Simulation summary

1. gallium(III) nitride, Cd–Si complex (Cd_{Ga}–Si_{Ga}), charge +1, spin 1/2, about C1 symmetry, nucleus: N with 3 Ga at 1.95 Å and 1 Cd at 2.27 Å, with the most spin: r²SCAN on HSE06 geometries e²Qq/h (¹⁴N) 2.14 MHz, net spin within the atom's Voronoi cell 0.395 electrons
2. the reaction SiFCH3* → SiCH3* + F* on Si-terminated Mo5Si3(110): rev-vdW-DF2 r(Si···F) of the scissile bond in the transition structure 2.62 Å, magnitude of the TS imaginary frequency with the slab atoms held fixed 54 1/cm, Bader charge on the adsorbate in the transition state (net) -0.70 e, ZPE correction to the forward barrier -0.02 eV
3. gaseous NbF4(SMe2), name: (dimethyl sulfide)tetrafluoroniobium: ωB97M-V//ωB97X-D3(BJ) (remark: not checked against measurements) adiabatic electron affinity (optimised anion fragmented but still loosely held together) 1.13 eV
4. SiO2(101) (α-cristobalite, 4.9 OCH3 nm⁻²), Cl atom (bonded to Hf; one of 4 alike) of intact adsorbed HfCl4, adsorption density 0.61 nm⁻²: PBEsol ΔSCF on r²SCAN+rVV10 geometries (remark: not checked against measurements) ΔBE(Cl 2p3/2) vs. Cl bonded to Hf in HfCl4(g) -3.09 eV
5. amorphous Ga-Zn oxide (Ga:Zn = 2:1), O atom (bonded to 2 Ga and 1 Zn; 2.90 Å from the defect) at interstitial H (charge +1; as a hydroxyl; nearest metals Ga at 2.4 Å, Ga at 2.5 Å, Zn at 2.5 Å, Ga at 2.6 Å and Ga at 3.4 Å): DFT-r2SCAN (remark: such values missed their lab check; a learned potential made the glass; includes a lasting rearrangement of the glass) oxygen-17 quadrupolar coupling C_Q 6.38 MHz, quadrupolar asymmetry parameter ηQ 0.50
6. amorphous In-Ga-Zn-O (In:Ga:Zn = 1:3:2), O atom (bonded to 1 In and 2 Ga at 1.84 to 2.10 Å), no defects, quench #8: DFT-r2SCAN (remark: such values missed their lab check; a learned potential made the glass) oxygen-17 quadrupolar coupling C_Q 5.49 MHz, quadrupolar asymmetry parameter ηQ 0.41
7. AlClI3 on θ-CuAl2(101), Al/Cu termination: RPBE//rev-vdW-DF2 (remark: the same calculation in rev-vdW-DF2 missed its lab check; some starts fell apart, so it may be short-lived) ΔE_form (ref. Al(s), HCl(g), HI(g), H2(g)) -4.20 eV
8. baddeleyite-type hafnium dioxide, Zr–N complex (Zr_{Hf}–N_{i}), charge +2, spin 1/2, about C1 symmetry, nucleus: Zr with 7 O at 2.07 to 2.29 Å and 1 N at 2.40 Å, part of the defect, 2.4 Å from the atom with the most spin: DD-PBE0 on HSE06 geometries (remark: the isotropic part lacks core polarization) ⁹¹Zr anisotropic hyperfine coupling constant b (A∥ = a + 2b) 0.54 MHz
9. O vacancy decorated with 2 F near the interface of Al2O3 on an As-terminated In0.5Ga0.5As(001) substrate, 1.0 Å into amorphous Al2O3 from interface 1, the upper As-terminated In0.5Ga0.5As(001) face against Al2O3: DFT-HSE06 (remark: one site in one model; includes a wider rearrangement of the stack; not checked against measurements) passivation reaction energy relative to F2 molecules, with the Fermi level at In0.5Ga0.5As midgap (negative if exothermic) -9.30 eV, passivation reaction energy (negative if exothermic) from 2 HF, releasing H2 (Fermi level at mid-gap of In0.5Ga0.5As) -3.49 eV
10. amorphous In-Ga-Zn oxide (In:Ga:Zn = 5:1:6), O atom (neighbours Zn at 1.88 Å (which has 3 O), In at 2.04 Å (3 O), In at 2.15 Å (6 O); 2.84 Å from the defect) at an O vacancy holding one H (charge 0; as H on metal; the missing O was bonded to 1 In, 1 Ga and 1 Zn; nearest metals Ga at 2.0 Å, In at 2.1 Å, Zn at 2.5 Å, Zn at 3.3 Å and Zn at 3.7 Å): DFT-r2SCAN (remark: a learned potential made the glass; it may ionize in a larger cell; this form is never the stable one in HSE06) s-orbital spin population in the atom's PAW sphere 0.003 electrons, p-electron spin moment of the atom within its PAW sphere 0.054 electrons
11. zinc-blende GaAs (F-43m), B on Ga's site next to a vacancy of Ga, charge -2, spin 1/2, about Cs symmetry, nucleus: Ga with 4 As at 2.45 to 2.49 Å, 5.76 Å from the atom with the most spin: DFT-HSE06 (remark: the isotropic part lacks core polarization) gallium-69 hyperfine parameter along the principal axis of weakest coupling 29.6 MHz, intermediate-magnitude principal value of the ⁶⁹Ga hyperfine tensor 30.1 MHz, gallium-69 hyperfine parameter along the principal axis of strongest coupling 47.3 MHz
12. bilayer of PtSSe (S-Pt-Se from the bottom) on PtSSe (Se-Pt-S from the bottom) sliding from AcB CaB to AcB AbC stacking, registry given bottom first, anions in caps: optB86b-vdW (remark: not checked against measurements; sensitive to the choice of valence shells) interlayer binding energy 24.83 meV/Å^2, barrier height along the sliding path 28.64 meV per unit cell, areal sliding energy barrier 2.517 meV/Å^2, maximum interlayer shear stress 609 MPa
13. amorphous In-Ga-Zn-O (In:Ga:Zn = 1:3:6), Zn atom (bonded to 4 O; 3.98 Å from the defect) at an O vacancy (charge 0; the missing O was bonded to 1 Ga and 3 Zn; nearest metals Ga at 1.4 Å, Zn at 1.7 Å, Zn at 1.8 Å, Zn at 2.5 Å and Zn at 3.5 Å): DFT-r2SCAN (remark: such values missed their lab check; a learned potential made the glass) C_Q (e²qQ/h) of ⁶⁷Zn 13.4 MHz, quadrupolar asymmetry parameter ηQ 0.59
14. W substituting for Ni at the Σ3 (111)[1-10] symmetric tilt grain boundary in NiAl with the CsCl structure, solute on the Ni site 2.6 Å away from the interface plane, boundary area of 0.57 nm² per solute atom: DFT-r2SCAN (remark: not checked against measurements) solute binding energy relative to a substitutional site in bulk NiAl, negative if bound -0.38 eV
15. a-In-Zn-O (cation ratio In:Zn = 2:1), Zn atom (with a share of the trapped electrons; neighbours O at 1.90, 1.94 and 2.19 Å; nearest metal In at 2.72 Å; 1.76 Å from the defect) at an O vacancy with one H 3.8 Å away (charge -1; as H on metal; the missing O was bonded to 3 In and 1 Zn; the metals nearest to the vacant site are Zn at 1.8 Å, In at 1.8 Å, In at 2.2 Å, Zn at 2.9 Å and In at 3.2 Å): LAK on r²SCAN geometries (remark: such values missed their lab check; a learned potential made the glass; it may ionize in a larger cell; metals trap two of the electrons, and in HSE06 such forms are almost never as stable as charge +1) C_Q (e²qQ/h) of ⁶⁷Zn 27.2 MHz, quadrupolar asymmetry parameter ηQ 0.57
16. the reaction RhCl3* → RhCl2* + Cl* on Al/Rh-terminated RhAl(110) precovered with 3.0 CH3CH(CH2)CH3 per nm², 1.01 nm² cell: harmonic transition-state theory on RPBE//rev-vdW-DF2 (remark: the layer rearranges into a higher form than its reference, and a lower one may exist; may be too fast, as any rise to the separated fragments isn't counted) log10 of the probability of reaction per impinging gas molecule at 300 °C, provided the layer does not block it 0.0
17. H-terminated 4H-SiC(000-1) (one H per top C) with 1.0 H per nm² replaced by F, 0.98 nm² supercell: r²SCAN+rVV10 (remark: on the hexagonally stacked one of this polytype's two terraces) mean Bader charge before modification of surface C bonded to 1 F of the added atoms -2.19 e, ⟨q_Bader⟩ after modification, surface C coordinated by 1 added F -1.60 e, initial mean bond distance to back-bonded Si neighbors, intact bonds, for surface C that takes up 1 added F 1.873 Å, ⟨d(C–Si)⟩ of the intact back bonds after modification for surface C bonded to 1 of the added F atoms 1.887 Å
18. bulk solid ScF3 (Pm-3m), etch reaction ScF3(s) + 2 C2H6(g) → ScF(C2H5)2(g) + 2 HF(g): r²SCAN+rVV10 energy change of the overall reaction per etched atom 9.01 eV
19. zinc-blende SiGe (F-43m), Ga on Si's site next to Ga on Si's site, an ordered alloy, charge -1, spin 1/2, about C2v symmetry, nucleus: Ge with 2 Si at 2.37 Å and 2 Ga at 2.44 Å, with the most spin: PBEsol on HSE06 geometries (remark: the cell is far too small for this state; the isotropic part lacks core polarization) ⁷³Ge Fermi contact hyperfine interaction 0.31 MHz, anisotropic ⁷³Ge hyperfine coupling constant b (A∥ = a + 2b) -4.44 MHz
20. α-In2Se3-structured In2S3 bilayer, back to back with the fourfold sides outermost, AbBcA BaCcB → AbBcA CbAaC sliding, with -4% biaxial strain applied, stacking notation starts at the bottom, capitals mark anions: r²SCAN+rVV10 (remark: this method missed its lab check; a layer's own planes slip at some shifts, so it may keep its form only by symmetry) domain wall (DW) width (shear type, Frenkel-Kontorova estimate) 4.08 nm
21. alpha-AlF3 (01-12), 6-fold coordinated site, reaction Al(SCH3)* + F* + CH3SH(g) → Al(SCH3)2* + HF(g) at a top Al atom (originally bonded to 6 F), 1.92 nm² supercell: HSE06-D3(BJ)//r²SCAN+rVV10 (remark: not checked against measurements) energy change on ligand uptake 0.51 eV
22. Mg-W co-doped wurtzite AlN with 12.5% Mg and 4.17% W on the cation sites, zero stress, single Al40Mg6W2N48 SQS, homogeneous polarization switching via the nonpolar h-BN-like phase: DFT (LDA) (remark: the same calculation in r2SCAN+rVV10 missed its lab check; real films switch at far lower fields) intrinsic Ec from the steepest slope of the path (forward) 16.5 MV/cm, intrinsic coercive field from the maximum slope of the switching path, backward 17.0 MV/cm
23. unpassivated surface of amorphous InGaZnO4, etch step (*Br)(*O)2ZnBr → the surface without it + ZnBr2(g) (ZnBr2 leaving; once the site has reacted with 2 HBr), at the Zn that starts bonded to O at 1.92, O at 2.03, Br at 2.33 and Br at 2.63 Å, whose 1.92 Å bond breaks, whose 2.03 Å bond breaks, 1.16 nm² cell: r²SCAN+rVV10 (remark: one patch of a glass that a learned potential made) E_HOMO (slab, before reaction, vs. vacuum) -6.99 eV, energy of the lowest unoccupied state of the initial slab, referenced to vacuum -5.20 eV
24. a-In-Ga-O (cation ratio In:Ga = 1:5), O atom (of a hydroxyl; neighbours Ga at 1.97 Å (which has 5 O), Ga at 2.10 Å (5 O), Ga at 2.23 Å (5 O); H at 0.964 Å; 0.96 Å from the defect) at interstitial H (charge -1; as a hydroxyl; nearest metals Ga at 2.6 Å, Ga at 2.6 Å, Ga at 2.7 Å, Ga at 2.8 Å and Ga at 3.0 Å): LAK ΔSCF on r²SCAN geometries (remark: a learned potential made the glass; metals trap two of the electrons, and in HSE06 such forms are almost never as stable as charge +1; includes a lasting rearrangement of the glass; without the cell's charged background, about 0.2 eV higher per unit of positive charge) O 1s core-level binding energy shift relative to the O average in the defect-free film 1.61 eV